{"formula": "La₂YO₃", "sg": "No. 164", "case": "biaxially strained by -2.4% in the (0001) plane", "xc": "WC", "density of states N(E) averaged over approximately E_F ± 0.2 eV [states/eV per atom]": 0.466}
{"formula": "Nb₂Mo₃N₅", "sg": "No. 187", "xc": "optB88-vdW", "density of states N(E) averaged over approximately E_F ± 0.2 eV [states/eV per atom]": 0.399}